First-principles data

Within r²SCAN+rVV10, a surface O atom (bonded to 3 La, and to Hf of the adsorbate; 0.7 Å below the adsorbate-free surface's top heavy atom) beside intact adsorbed HfCl4 on (0001) face of hexagonal-phase La$_{2}$O$_{3}$ after hydroxylation, with OH at an areal density of 10.0 nm⁻² (at a coverage of 0.83/nm²) (remark: one of several forms of this termination; the surface is metastable, as it has a lower form; a bond of the surface opens) is found to have a shortest O–La bond of 2.52 angstrom, a longest O–La bond length of 2.69 angstrom and a surface–adsorbate O–Hf bond length of 1.97 angstrom.